Simulation summary

The (010) surface of MgLa2ZrO6 [P21/c] (5.8 Å film) was studied in HSE06, where its calculated E_gap equals 4.39 eV.

IrTa4 [I4/m] was studied in r2SCAN, where its average volume per atom equals 17.2 A^3/atom.

Ni3CoB4 [Pm] was studied in PBEsol, where its average DOS within approximately ±0.4 eV of the Fermi level equals 0.475 states/eV per atom, its modulus of rigidity (Hill average) equals 125.5 GPa, its E_VRH equals 329.5 GPa, its frequency of the highest optical mode at Γ in the computed cell equals 795.8 cm-1, its mixing energy relative to CoB and NiB in the Pnma structure equals 5.313 meV/atom and its Poisson's ratio (Voigt–Reuss–Hill average) equals 0.313.

Within PBEsol, P_{Se} in Cu5Se2O [P2_1/m] (on 1 of 8 sublattice sites) is found to have a substitutional energy of 0.30 eV.

Within r2SCAN+rVV10, Au_{Ni} in AlNiLa3S7 [P6_3] (on 1 of 4 sublattice sites) (remark: not the ground state; doubtful: the run may have ended in a false, metastable or unconverged electronic or spin state) is found to have a total magnetic moment per cell of 7 μB and a largest local magnetic moment (spin contribution) of 1.426 μB.

Vac_{Sr}^{0} (next to 4 Sn and 12 Zn) in Sn3Zn5Sr2 [P4mm] (supercell size: 30 atoms, reference: pure elements) was studied in HSE06 (remark: doubtful: it includes the strain energy of another functional's geometry), where its E_f equals 3.10 eV.

GaAl3S2Se4 [P1] was studied in PET-MAD-S 1.6 (machine-learned potential), where its heat of formation equals -1.01 eV atom⁻¹.

Within LDA, Al_{Sn} (next to 1 Ag and 5 Sb) in Sn5AgSb4 [Fmmm] (on 1 of 15 sublattice sites) (remark: doubtful: it includes the strain energy of another functional's geometry) is found to have a substitutional energy of 0.10 eV.

Within SCAN+rVV10, a (10-10)-oriented CoKCl3 surface [P6_3/mmc] (thickness t = 11.8 Å) (remark: doubtful: it includes the strain energy of another functional's geometry) is found to have a γ_surf of 0.11 J m-2.

Within r2SCAN+D3(BJ), Hf2STe3 [P-3m1] is found to have a heat of formation of -1.18 eV atom⁻¹.

a (010)-oriented CaRbBrI2 surface [P2_1/m] (thickness t = 9.2 Å) was studied in HISS, where its calculated direct gap E_g,dir equals 4.971 eV.

Within PBEsol, SrCaN4 [C2] is found to have a heat of formation of -0.63 eV atom⁻¹.

Zn3Cd3S4Se2 [P1] was studied in PBEsol, where its heat of formation equals -0.66 eV atom⁻¹.

AgTaS3 [Cmcm] was studied in optB88-vdW, where its average DOS within approximately ±0.4 eV of the Fermi level equals 0.057 states/eV per atom.

Within PBEsol, MnKSbI6 [P312] is found to have an average volume per atom of 41.6 A^3/atom.

a (11-20)-oriented PbMg2S3 surface [P-3m1] (thickness t = 9.5 Å) was studied in HSE06, where its calculated E_gap equals 1.51 eV.